Computed values

When the (100) surface plane of β-tin Ge is calculated with r2SCAN+rVV10, the E_surf is 0.76 J/m^2. As measured, Ge (Fd-3m) has a surface energy of 1.06 J/m² ({111} implied). When the (001) surface of Zr4PdCd (P4/mmm) is calculated with r2SCAN meta-GGA, the ΔE_H* (r2SCAN) is -0.893 eV. When Ni5Mn2Si (Pbam, orthorhombic) is calculated with r2SCAN meta-GGA, the G-modulus is 85 GPa and the elastic modulus is 221 GPa. When AgTlSe (Pnma, orthorhombic) is calculated with r2SCAN+rVV10, the density is 8.96 g/cc, the E_hull (compound itself excluded from the hull) is -16 meV atom⁻¹ and the cohesive energy of the solid is 3.03 eV per atom. In the lab, AgTlSe (Pnma) shows a density of 8.93 g/cm³ (TiNiSi type, X-ray diffraction). We ran r2SCAN+rVV10 on the (101) surface plane of Zn2NiSr3 (Pnma, orthorhombic) and found that its E_surf is 0.49 J/m^2. When a neutral oxygen-site vacancy (V_O) in Gd2SrO4 (Pnma, orthorhombic) is calculated with r2SCAN meta-GGA, the vacancy-induced Δμ_tot is 0.00 μB. We ran r2SCAN meta-GGA on Zn7Ti6 (R-3m, rhombohedral) and found that its density is 6.29 g/cc, its E_hull (compound itself excluded from the hull) is 17 meV atom⁻¹, its cohesive energy of the solid is 3.21 eV per atom and its DOS at the Fermi level is 0.60 per eV per atom. We ran HSE06 hybrid DFT on pyrochlore Hf2Gd2O7 and found that its calculated direct gap Eg^dir is 5.04 eV. We ran HSE06 hybrid DFT on GdNa2KBr6 (R3, rhombohedral) and found that its calculated direct gap Eg^dir is 5.55 eV and its calculated energy gap including spin-orbit interaction is 5.24 eV. When LiTl3O2 (C2/m) is calculated with vdW-DF-cx, the magnetic moment per atom is 0.00 Bohr magnetons per atom. We ran r2SCAN meta-GGA on Fe6MnGe (Fm-3m, cubic) and found that its average energy of a set of vacancies is 1.60 eV. We ran r2SCAN meta-GGA on CdS2O6F2 (P-3, trigonal) and found that its r2SCAN-calculated ε_inf is 2.28.